Calculated properties

crystal & space group & case & method & result \\
\hline
C38H22 & P2_1/c & at 0.5 GPa & r²SCAN+D3(BJ) & d_max from C to its first coordination shell 1.430 Å \\
Sn4Si9C & Cm & +1.6% uniaxial strain along [001] & r²SCAN & d_max from C to its first coordination shell 2.176 Å; average Poisson strain -0.298 % \\
C5H6N2O5 & P-1 & - & HSE06+D3 & d_max from C to its first coordination shell 1.499 Å \\
C12H10N2Te2 & P1 & at 3 GPa & r²SCAN+D3(BJ) & d_max from C to its first coordination shell 1.492 Å; volumetric change -13.47 % \\
C2As2F12N2Te4 & P21/c & at 8 GPa & r²SCAN+D3(BJ) & d_max from C to its first coordination shell 1.155 Å; volumetric change -21.38 % \\
ordered Ge1.5Si1.5C & Pm & +1.5% (001) biaxial strain & r²SCAN & d_max from C to its first coordination shell 1.579 Å; out-of-plane strain ε_⊥ for the (001) orientation -1.045 % \\
Mg2C3 & Pnnm & at 12 GPa & HSE06 & d_max from C to its first coordination shell 1.308 Å; volumetric change -9.782 % \\